{"formula": "LaPt2Ga", "sg": "R-3m", "xc": "r2SCAN meta-GGA", "electrical resistivity at 300 K [micro-ohm cm]": 21}